DFT results

r2SCAN gives a (103) slab of CsNiAs (space group Pnma) a specific surface energy of 0.35 J m⁻².
PBE predicts that a (010) slab of KTa3N5 (space group Cmcm) has a specific surface energy of 0.63 J m⁻².
r2SCAN+rVV10 predicts that a (20-21) slab of In3SnI5 (space group P-3m1) has a specific surface energy of 0.15 J m⁻².
PBE predicts that a (10-11) slab of LaTc3B2 (space group P6/mmm) has a specific surface energy of 1.78 J m⁻².
r2SCAN+rVV10 gives the (10-13) surface of TlZrTeSe (space group P3m1) a specific surface energy of 0.32 J m⁻².
r2SCAN+rVV10 predicts that a (110) slab of HfHg (space group P4/mmm) has a specific surface energy of 1.66 J m⁻².
r2SCAN+rVV10 gives a (110) slab of cubic perovskite lithium barium fluoride a specific surface energy of 0.82 J m⁻².
PBE predicts that the (001) surface of KPt2Ge2 (space group I4/mmm) (another cut) has a specific surface energy of 0.40 J m⁻².